Computed values

Zn3SeS2 in No. 9, (010) face
functional: r²SCAN+rVV10
ionization potential: 6.20 eV

Sc3CrC3 in No. 63
functional: DFT-PBEsol
bulk modulus K: 149 GPa

GeAsSe in No. 52
functional: strained cells' stresses (r²SCAN+rVV10)
longitudinal elastic stiffness given to AMSET: 51 GPa

Sr2Ga2GeO7 in No. 4, temperature: 300
functional: Boltzmann equation in the hybrid HSE06
orientation-averaged phonon thermal conductivity at 300 K calculated with the HSE06 hybrid functional: 2.02 W m-1 K-1
smallest principal value of the HSE06 BTE lattice thermal conductivity tensor at 300 K: 1.77 W m-1 K-1
κ_L,max/κ_L,min at 300 K (HSE06, BTE): 1.26
HSE06-BTE average phonon linewidth normalized by frequency at 300 K: 3.36 %
proportion of lattice thermal conductivity due to interband phonon tunnelling at 300 K (Boltzmann transport, HSE06): 24.07 %

Lu5Ni2Sb in No. 140
functional: DFT (r2SCAN)
mean atomic volume: 22.4 Å^3/atom

AuBe5-type HfNi5
functional: DFT (r2SCAN)
spectral width of the hyperbolic region: 0.00 eV
CIELAB chroma: 8
L* value: 83
a*: 0.00
CIE 1976 colour parameter b*: 8
minimum plasma energy over polarizations: 2.86 eV

Cd2SbBr in No. 122
functional: Boltzmann equation in r²SCAN
mean relative phonon linewidth at 300 K (BTE, r2SCAN): 15.70 %

FeCo5Ga2 in No. 123
functional: r²SCAN, with independent particles
extinction coefficient κ of the film at a wavelength of 248 nm: 1.85
optical constant n of the film at a wavelength of 248 nm: 1.87

indium thioiodide (InSI) in No. 88
functional: HSE06, of the electrons alone, at long wavelengths
refractive index n: 1.895
refractive index anisotropy (Δn): 0.073

SBTi (SrBi4Ti4O15) in No. 36
functional: an independent-particle absorption spectrum (r²SCAN, shifted to HSE06's gap)
theoretical optical absorption edge minus bandgap: 0.21 eV
Δn(589 nm): 0.067
refractive index at a wavelength of 589 nm: 2.38

La4Zn2O in I4/mmm, (105) surface
functional: r²SCAN+rVV10
surface energy per unit area: 1.03 J/m²

Hf5C4N in Immm, gap: HSE06
functional: r²SCAN, with independent particles
thickness giving an optical density (OD) of 3 at a wavelength of 193 nm: 59 nm
optical constant n of the film at a wavelength of 193 nm: 2.16
extinction coefficient κ of the film at a wavelength of 193 nm: 1.78